DD-RSH-CAM run on CdMgTe2 in Pmc2_1, substitutional In on the Cd site (remark: further charges may be stable) finished: (+1/-1) charge transition level above the VBM = 2.30 eV, (+1/-1) charge transition level below the CBM = 0.67 eV
DFT (r2SCAN) run on HoFe2Ge2 in I4/mmm, (103) surface, ending in Fe over Ge finished: E_vac − EF = 4.1 eV
r2SCAN with HSE06 band edges run on LaY7O12 in C2/c, Ni on Y's site, site 8f at 0.22 0.25 0.72 finished: unpaired-spin count for q = +3 = 0.00, unpaired-spin count for q = +2 = 1, unpaired-spin count for q = +1 = 2, unpaired-spin count for q = 0 = 1, unpaired-spin count for q = -1 = 2, unpaired-spin count for q = -2 = 1
hybrid DFT (HSE06) run on α-Al2O3 in R-3c, Mg on Al's site next to interstitial H finished: metastable (+2/+1) charge transition level above the VBM = 0.48 eV, metastable (+2/+1) charge transition level below the CBM = 7.63 eV, metastable (+1/0) charge transition level above the VBM = 0.34 eV, metastable (+1/0) charge transition level below the CBM = 7.76 eV, metastable (0/-1) charge transition level above the VBM = 6.71 eV, metastable (0/-1) charge transition level below the CBM = 1.40 eV
hybrid DFT (HSE06) run on cubic scandium oxide, complex formed by substitutional Si on the Sc site and H in an interstitial position finished: complex binding energy for (Si_Sc-H_i)^+2 from Si_Sc^+1 + H_i^+1 (energy cost of separating the pair) = 0.16 eV, complex binding energy for (Si_Sc-H_i)^0 from Si_Sc^+1 + H_i^-1 (energy cost of separating the pair) = 0.30 eV, complex binding energy for (Si_Sc-H_i)^-2 from Si_Sc^-1 + H_i^-1 (energy cost of separating the pair) = -0.44 eV
DFT (r2SCAN) run on Cu2ZnSnS4 in I-4, neutral Cu vacancy, site 2c at 0 0.5 0.25, Cu-rich finished: formation energy = 0.7 eV
hybrid DFT (HSE06) run on (100)-oriented Ruddlesden-Popper Zr2Ba3S7 surface in I4/mmm, outermost layer Zr2Ba3S7, subsurface Zr2Ba3S7, from the bulk band edges finished: electron affinity (EA) = 4.0 eV
r2SCAN+rVV10 run on Sn2Bi2Se5 in P-3m1 finished: calculated Eg (monolayer) = 0.51 eV, calculated smallest direct gap of the isolated layer = 0.69 eV, calculated monolayer bandgap with SOC = 0.20 eV